According to a search for hops corrected in HSE06 (with a learned potential, which alone relaxed some or all structures), Sr2NiF6 [P2_1/c] (ion: F, by: vacancy, directions: 1) has a HSE06 migration energy for vacancy-mediated F diffusion along the most favorable pathway of 0.13 eV.